First-principles data

K₂Mg(SO₄)₂·2H₂O [P1̄]; r2SCAN meta-GGA; mean Bader charge (K): 0.89 e; mean Bader charge (Mg): 1.79 e; mean Bader charge (H): 0.64 e; mean Bader charge (S): 4.08 e; mean Bader charge (O): -1.43 e
BaGeLi₂S₃Te [Cm]; r2SCAN+rVV10; mean Bader charge (Li): 0.89 e; mean Bader charge (Ba): 1.48 e; mean Bader charge (Ge): 1.22 e; mean Bader charge (Te): -0.94 e; mean Bader charge (S): -1.18 e
Cu₄Dy₄K₂Se₉ [C2/m]; r2SCAN meta-GGA; mean Bader charge (K): 0.82 e; mean Bader charge (Dy): 1.87 e; mean Bader charge (Cu): 0.34 e; mean Bader charge (Se): -1.16 e
ordered Cu₃Sn₀.₅Ge₀.₅ [Pmm2]; r2SCAN meta-GGA; mean Bader charge (Cu): -0.02 e; mean Bader charge (Sn): 0.24 e; mean Bader charge (Ge): -0.12 e
CrF₁₀Mn₄ [R3̄m]; r2SCAN+U; mean Bader charge (Mn): 1.67 e; mean Bader charge (Cr): 1.64 e; mean Bader charge (F): -0.83 e
Bi₂Rb₃S₆Y [C2/m]; r2SCAN+rVV10; mean Bader charge (Rb): 0.80 e; mean Bader charge (Y): 2.04 e; mean Bader charge (Bi): 1.39 e; mean Bader charge (S): -1.20 e
B1 TbTe; r2SCAN+rVV10; mean Bader charge (Tb): 1.53 e; mean Bader charge (Te): -1.53 e
MgHfPt2 [P4/mmm]; r2SCAN meta-GGA; mean Bader charge (Mg): 1.61 e; mean Bader charge (Hf): 1.91 e; mean Bader charge (Pt): -1.76 e
BiCrO₆U [P3̄1c]; r2SCAN+U; mean Bader charge (Bi): 2.08 e; mean Bader charge (Cr): 1.87 e; mean Bader charge (U): 2.98 e; mean Bader charge (O): -1.16 e
LiSrTeI [R-3m]; r2SCAN+rVV10; mean Bader charge (Li): 0.88 e; mean Bader charge (Sr): 1.51 e; mean Bader charge (Te): -1.62 e; mean Bader charge (I): -0.77 e
KZnNpO5 [C2/c]; r2SCAN meta-GGA; mean Bader charge (K): 0.87 e; mean Bader charge (Zn): 1.39 e; mean Bader charge (Np): 2.96 e; mean Bader charge (O): -1.04 e
Cr₂Ir₃Rh₃ [Pmmm]; r2SCAN meta-GGA; mean Bader charge (Cr): 1.08 e; mean Bader charge (Rh): -0.22 e; mean Bader charge (Ir): -0.50 e
Ga₉Mg₃Zn₂ [Immm]; r2SCAN meta-GGA; mean Bader charge (Mg): 1.55 e; mean Bader charge (Zn): -0.15 e; mean Bader charge (Ga): -0.48 e
C₁₀H₇N₅O₂ [Cc]; r2SCAN+rVV10; mean Bader charge (C): 0.32 e; mean Bader charge (H): 0.23 e; mean Bader charge (O): -0.50 e; mean Bader charge (N): -0.76 e
TaZnGa2 [I-4m2]; r2SCAN meta-GGA; mean Bader charge (Ta): 0.78 e; mean Bader charge (Zn): -0.12 e; mean Bader charge (Ga): -0.33 e
Ag₄SrZn₂ [I4/mmm]; r2SCAN meta-GGA; mean Bader charge (Sr): 1.37 e; mean Bader charge (Ag): -0.41 e; mean Bader charge (Zn): 0.14 e
Cl₅P [C2/m]; r2SCAN+rVV10; mean Bader charge (P): 2.63 e; mean Bader charge (Cl): -0.53 e
Yb(OH)2Cl [P21/m]; r2SCAN+rVV10; mean Bader charge (Yb): 2.21 e; mean Bader charge (O): -1.32 e; mean Bader charge (H): 0.59 e; mean Bader charge (Cl): -0.77 e
PbGa2Se2S2 [Cccm]; r2SCAN+rVV10; mean Bader charge (Pb): 1.13 e; mean Bader charge (Ga): 1.20 e; mean Bader charge (Se): -0.81 e; mean Bader charge (S): -0.95 e
Cu₂RhSc [I4/mmm]; r2SCAN meta-GGA; mean Bader charge (Sc): 1.54 e; mean Bader charge (Rh): -0.99 e; mean Bader charge (Cu): -0.27 e
Cs3Rh2Br9 [P63/mmc]; r2SCAN+rVV10; mean Bader charge (Cs): 0.85 e; mean Bader charge (Rh): 0.72 e; mean Bader charge (Br): -0.44 e
CrCs₂O₄ [Pnma]; r2SCAN meta-GGA; mean Bader charge (Cs): 0.90 e; mean Bader charge (Cr): 2.15 e; mean Bader charge (O): -0.99 e
CaCu₆Ni₆ [Immm]; r2SCAN meta-GGA; mean Bader charge (Ca): 1.38 e; mean Bader charge (Ni): -0.22 e; mean Bader charge (Cu): -0.01 e
CoHf₃Ru₂ [P4/mmm]; r2SCAN meta-GGA; mean Bader charge (Hf): 1.51 e; mean Bader charge (Co): -1.27 e; mean Bader charge (Ru): -1.62 e
Ge₄O₉Sn [C2]; r2SCAN meta-GGA; mean Bader charge (Sn): 1.56 e; mean Bader charge (Ge): 2.53 e; mean Bader charge (O): -1.30 e
Ru₂Ta₂Y [I4/mmm]; r2SCAN meta-GGA; mean Bader charge (Y): 1.73 e; mean Bader charge (Ta): 0.91 e; mean Bader charge (Ru): -1.77 e
FeCo2Pt5 [Pbam]; r2SCAN meta-GGA; mean Bader charge (Fe): 0.89 e; mean Bader charge (Co): 0.65 e; mean Bader charge (Pt): -0.44 e
CaHgNa₂Sb₂ [Pmc2₁]; r2SCAN+rVV10; mean Bader charge (Na): 0.81 e; mean Bader charge (Ca): 1.42 e; mean Bader charge (Hg): -0.41 e; mean Bader charge (Sb): -1.31 e
La₄RuSn₂ [C2/m]; r2SCAN meta-GGA; mean Bader charge (La): 1.20 e; mean Bader charge (Ru): -1.82 e; mean Bader charge (Sn): -1.49 e
O₈SbSrV₂ [C2/m]; r2SCAN+U; mean Bader charge (Sr): 1.71 e; mean Bader charge (V): 2.25 e; mean Bader charge (Sb): 2.84 e; mean Bader charge (O): -1.13 e
YSn2 [Cmmm]; r2SCAN meta-GGA; mean Bader charge (Y): 1.55 e; mean Bader charge (Sn): -0.78 e
C₁₇H₁₇N₃O₂S [P2₁]; r2SCAN+rVV10; mean Bader charge (C): -0.03 e; mean Bader charge (H): 0.07 e; mean Bader charge (O): -1.38 e; mean Bader charge (N): -0.16 e; mean Bader charge (S): 2.65 e